First-principles data

[r2SCAN] AgNiCl3 in R3c: ρ = 4.59 g/cm³, energy relative to competing phases = 63 meV per atom, E_coh = 3.12 eV/atom
[r2SCAN] YOsP in Pnma: ρ = 10.06 g/cm³, energy relative to competing phases = 321 meV per atom, E_coh = 6.14 eV/atom, DOS at E_F = 0.26 per eV per atom
[PBE] Na3WO4Cl in P4/nmm: ρ = 3.75 g/cm³, energy relative to competing phases = -11 meV per atom, E_coh = 4.95 eV/atom
[PBE] Sc₃W₁₅In₂ in No. 123: ρ = 14.78 g/cm³, energy relative to competing phases = 37 meV per atom, E_coh = 7.21 eV/atom, DOS at E_F = 0.50 per eV per atom
[r2SCAN] TiOF in No. 123: ρ = 4.29 g/cm³, energy relative to competing phases = 0 meV per atom, E_coh = 6.18 eV/atom, DOS at E_F = 0.39 per eV per atom [lab value: TiOF (rutile, P42/mnm): density = 4.22 g/cm³ (X-ray density, X-ray cell)]
[PBE] SrPt₅ in No. 191: ρ = 15.39 g/cm³, energy relative to competing phases = -113 meV per atom, E_coh = 5.42 eV/atom, DOS at E_F = 0.57 per eV per atom [lab value: density = 16.14 g/cm³ (Cu5Ca type)]
[r²SCAN+rVV10] HgTlSi₅As₃ in No. 156: ρ = 5.09 g/cm³, energy relative to competing phases = 113 meV per atom, E_coh = 3.60 eV/atom
[r2SCAN] Cs₂NiSb₂ in No. 152: ρ = 3.92 g/cm³, energy relative to competing phases = 191 meV per atom, E_coh = 2.52 eV/atom
[r2SCAN] Mn5Ga8 in I4/mmm: ρ = 6.77 g/cm³, E_coh = 3.13 eV/atom
[r²SCAN+rVV10] CsNa5As2 in P3m1: ρ = 2.76 g/cm³, energy relative to competing phases = 36 meV per atom, E_coh = 2.07 eV/atom
[r²SCAN+rVV10] PbBi2F8 in C2/m: ρ = 8.20 g/cm³, energy relative to competing phases = 36 meV per atom, E_coh = 4.01 eV/atom
[PBEsol] Na₂VSiO₅ in No. 129: ρ = 3.24 g/cm³